compound, space group, system, functional, remark, result, experiment
LuScSeS, No. 160, -, r2SCAN, -, heat of formation -2.0 eV/atom, -
LiCu3ZnSi2S7, No. 9, -, "an optimally tuned hybrid (PBE-based, with a spin-orbit correction)", -, calculated energy difference ΔEg between the smallest direct and fundamental band gaps using the optimally tuned (OT) hybrid 0.00 eV, -
PrPaO4, No. 12, -, r2SCAN, 4f moments left out, magnetic moment per atom 0.0 μB per atom, -
BaSc2RuGe, No. 129, -, r2SCAN, -, magnetic moment per atom 0.0 μB per atom, -
TaNb2O6, No. 14, -, r2SCAN, -, shear modulus 86 GPa; E 227 GPa, -
Pd3Zn, Pm-3m, -, r2SCAN, -, heat of formation -0.3 eV/atom, -
LTT La2NiO4, -, -, r2SCAN, -, magnetic moment per atom 0.0 μB per atom, -
Ba24In15SbP32, No. 1, -, HSEsol, -, calculated band gap 1.4 eV, -
beta-indium monoselenide(0001) slab, No. 194, -, r2SCAN+rVV10, -, ionization energy 5.9 eV, -
ThHf2O6, No. 14, -, "HSE06, of the electrons alone, at long wavelengths", -, Δn 0.079; refractive index n 2.070, -
TbB2C2, P4/mbm, -, r2SCAN, 4f moments left out, magnetic moment per atom 0.0 μB per atom, -
LiMg2Pd(310) slab, No. 225, -, r2SCAN, -, surface energy 1.0 J/m2, -
Li2PrBO4(102) slab, No. 121, -, r2SCAN, -, surface energy 1.0 J/m2, -
Cr3Nb5Se20, No. 6, -, r2SCAN+rVV10, -, heat of formation -0.8 eV/atom, -
ordered In0.5Ga0.5As, No. 31, -, HSE06, -, calculated band gap 0.8 eV, "In0.5Ga0.5As (alloy, F-43m): band gap 0.81 eV"
TiVCoHg, No. 129, -, "r2SCAN, with faces that a learned potential relaxed and DFT didn't", -, "E_f (5 nm NP, from slabs relaxed by MLIP, not DFT) 0.105 eV/atom", -
CsY2CuTeSe3, No. 63, -, HSE06, -, calculated band gap 1.9 eV, -
Li7Ag32AuF40, P4, -, r2SCAN, -, mass density 7.06 g/cm^3; decomposition energy (negative if stable) 37 meV atom⁻¹; energy of cohesion 3.24 eV/atom, -
copper chromate, No. 14, -, HSE06, -, calculated band gap 2.9 eV, -
Ho2PdSn6, Cmmm, -, r2SCAN, -, shear modulus 40 GPa; E 101 GPa, -
GdCu8Mg3InSi3Te4Se12, Pm, -, r2SCAN, -, heat of formation -0.6 eV/atom, -
dichromium boride(211) slab, No. 140, non-spin-polarized, r2SCAN, -, WF 4.9 eV, Cr2B (phase not stated): work function 2.58 eV (298 K)
LaScN2, No. 194, -, r2SCAN, -, magnetic moment per atom 0.0 μB per atom, -
LiCaAlN2, No. 2, -, r2SCAN, -, atomic volume 11 Å³/atom, -
BaSr4Zn2HfN6, No. 129, -, PBEsol, -, atomic volume 19 Å³/atom, -
Tl11AgSr12Br24Cl12, Cm, -, r2SCAN+rVV10, -, shear modulus 9 GPa; E 24 GPa, -
YPd4AgHg, No. 65, -, r2SCAN, -, atomic volume 17 Å³/atom, -
NP-LaPdSn, -, -, r2SCAN, -, magnetic moment per atom 0.0 μB per atom, -
CoPt2, No. 186, -, PBEsol, -, mass density 18.00 g/cm^3; total DOS at the Fermi energy 0.98 per eV per atom, -
Li2CaLuMgGaN4, No. 11, -, r2SCAN, -, incompressibility 125 GPa, -
HgBe4Te5, No. 82, -, r2SCAN, -, heat of formation -0.4 eV/atom, -
Co2HfGe, Fm-3m, compare: mixture, RPBE against the same mixture relaxed again, -, RPBE energy relative to the mixture of competing phases 63 meV atom⁻¹, -